Computed values

Q: What does r2SCAN shifted to the HSE06 gap + spin-orbit coupling give for Bi4HgS7 (Cm, no. 8)?
A: The calculated offset of the absorption onset above the band gap is 0.43 eV, the optical absorption edge at 10 μm⁻¹ (direct transitions only) is 1.84 eV, the direct optical absorption coefficient α at λ = 589 nm is 22 per μm and the limiting efficiency of a 0.5-micrometre-thick solar cell based on the direct absorption spectrum is 20.9 %.

Task: estimate the r2SCAN meta-GGA result for LaCu9Zn2 (I41/amd, no. 141).
Answer: La 5d partial density of states at the Fermi level per eV per La atom 1.27, La 4f partial density of states at the Fermi level per eV per La atom 0.10, Cu 3d partial density of states at the Fermi level per eV per Cu atom 0.12 and Zn 3d partial density of states at the Fermi level per eV per Zn atom 0.009

Task: estimate the r2SCAN+rVV10 result for GeSiSe3 (P-31m, no. 162).
Answer: plasma energy ħω_p 2.46 eV, RMS Fermi velocity 3.29 ×10⁵ m/s, ρλ 34.7 ×10⁻¹⁶ Ω m², ωp,min 2.06 eV, Drude plasma energy (maximum over directions) 2.64 eV and best-axis ρλ 32.7 ×10⁻¹⁶ Ω m²

Task: estimate the r2SCAN meta-GGA result for Hf2Zr3N4 (P-3m1).
Answer: reflectance at 450 nm 42 %, reflectance at 550 nm 53 %, reflectance at 633 nm 62 % and reflectance at 650 nm 65 %

Q: What does r2SCAN meta-GGA give for Ti5MoN6 (C2/m, no. 12)?
A: The elastic constant C44 is 218 GPa, the elastic constant C55 is 215 GPa, the elastic constant C66 is 174 GPa, the elastic constant C15 is -48.2 GPa, the elastic constant C25 is 43.5 GPa and the elastic constant C35 is 0.4 GPa.

Task: estimate the r2SCAN meta-GGA result for La2Au4AlGe3 (P-4m2, no. 115).
Answer: electronic DOS at the Fermi energy 0.33 per eV per atom

Task: estimate the r2SCAN+rVV10 shifted to the HSE06 gap result for C13H18O6 (C2).
Answer: refractive index n (λ → ∞) 1.64, ε∞ 2.69, index of refraction n for 589 nm light 1.67, birefringence in the long-wavelength limit 0.112, refractive-index anisotropy at 589 nm 0.132 and Abbe's number 35

Task: estimate the r2SCAN meta-GGA result for CoPdZn2 (P4/mmm, no. 123).
Answer: average spin moment per Co atom including induced moments 1.53 μ_B

Q: What does r2SCAN meta-GGA give for CaZn2 (Imma, no. 74)?
A: The magnitude of e²qQ/h at the Zn site is 7.01 MHz and the highest Zn NQR frequency is 1.88 MHz.

Task: estimate the r2SCAN meta-GGA result for Zr (Ibam, no. 72).
Answer: reflectance at 450 nm 58 %, reflectance at 550 nm 61 %, reflectance at 633 nm 61 % and reflectance at 650 nm 62 %

Task: estimate the r2SCAN+U+rVV10 result for CrCl3·6H2O (C2/c).
Answer: mean Bader atomic volume of chromium 8.2 Å^3, mean Bader atomic volume of oxygen 16.2 Å^3, mean Bader atomic volume of hydrogen 1.8 Å^3 and mean Bader atomic volume of chlorine 32.9 Å^3

Q: What does r2SCAN meta-GGA give for Sc2RuZn2 (I4/mmm, no. 139)?
A: The magnitude of e²qQ/h at the Ru site is 104 MHz, the highest Ru NQR frequency is 31.1 MHz, the EFG Vzz (Zn) is -1.98 ×10²¹ V/m², the quadrupole asymmetry parameter for zinc is 0.00, the magnitude of e²qQ/h at the Zn site is 5.84 MHz and the highest Zn NQR frequency is 1.75 MHz.

Task: estimate the r2SCAN+rVV10 result for C18H4CuF10N2O4 (P-1, no. 2).
Answer: elastic constant C44 7.4 GPa, elastic constant C55 11.4 GPa, elastic constant C66 5.2 GPa, elastic constant C14 0.5 GPa, elastic constant C15 -4.7 GPa and elastic constant C16 -3.4 GPa

Q: What does r2SCAN meta-GGA give for MgGe2Br6 (C2/m, no. 12)?
A: The electronic band gap at the r2SCAN level without SOC is 2.81 eV.

Task: estimate the r2SCAN meta-GGA result for CaRh2In2 (P4/mbm).
Answer: ε2^inter(0.5 eV) 30, ε2^inter(0.75 eV) 21, ε2^inter(1 eV) 16, ε2^inter(1.25 eV) 21, ε2^inter(1.5 eV) 24 and ε2^inter(2 eV) 13

Q: What does r2SCAN meta-GGA give for Ba2Pd6GeB (R-3m)?
A: The compression modulus is 98 GPa.

Q: What does r2SCAN shifted to the HSE06 gap + spin-orbit coupling give for Tl2InAt3 (Immm, no. 71)?
A: The calculated offset of the absorption onset above the band gap is 0.04 eV, the optical absorption edge at 10 μm⁻¹ (direct transitions only) is 1.90 eV, the direct optical absorption coefficient α at λ = 589 nm is 18 per μm and the limiting efficiency of a 0.5-micrometre-thick solar cell based on the direct absorption spectrum is 31.5 %.

Q: What does r2SCAN meta-GGA give for Be2GeO4 (R-3)?
A: The electron DOS mass mde is 0.51 mₑ, the 300 K effective density of conduction-band states NC is 9.1e+18 cm⁻³, the CB1–CB2 separation is 1.70 eV, the hole effective mass mp* is 4.5 mₑ, the density of states effective mass of holes is 10 mₑ and the 300 K effective density of valence-band states NV is 7.9e+20 cm⁻³.

Q: What does r2SCAN meta-GGA give for Na6MgO4 (P63mc)?
A: The EFG Vzz (Mg) is -0.26 ×10²¹ V/m², the quadrupole asymmetry parameter for magnesium is 0.00, the magnitude of e²qQ/h at the Mg site is 1.27 MHz and the highest Mg NQR frequency is 0.381 MHz.

Q: What does r2SCAN+rVV10 give for Mg3AsP (P21/m, no. 11)?
A: The EFG Vzz (As) is 1.66 ×10²¹ V/m², the quadrupole asymmetry parameter for arsenic is 0.50, the magnitude of e²qQ/h at the As site is 12.5 MHz, the highest As NQR frequency is 6.48 MHz, the EFG Vzz (P) is 0.88 ×10²¹ V/m² and the quadrupole asymmetry parameter for phosphorus is 0.78.

Q: What does r2SCAN meta-GGA give for Ba2IrSi (P-3m1)?
A: The plasma energy ħω_p is 3.36 eV, the RMS Fermi velocity is 5.62 ×10⁵ m/s, the ρλ is 25.0 ×10⁻¹⁶ Ω m², the ωp,min is 1.84 eV, the Drude plasma energy (maximum over directions) is 5.20 eV and the best-axis ρλ is 10.9 ×10⁻¹⁶ Ω m².

Q: What does r2SCAN meta-GGA give for TiMnFe2Ir2Al2 (C2, no. 5)?
A: The dNN(Fe–Al) is 2.56 Å, the dNN(Mn–Fe) is 2.56 Å and the dNN(Ti–Ir) is 2.58 Å.

Q: What does r2SCAN meta-GGA give for MoFe4Pt5 (P4/mmm, no. 123)?
A: The electronic DOS at the Fermi energy is 0.58 per eV per atom.

Q: What does r2SCAN meta-GGA give for YMgRh (Pnma)?
A: The number of electrons in occupied 4d states per Y atom is 2.1, the centre of gravity of the occupied Y 4d states with respect to the Fermi energy is -2.25 eV, the number of electrons in occupied 4d states per Rh atom is 8.7 and the centre of gravity of the occupied Rh 4d states with respect to the Fermi energy is -2.34 eV.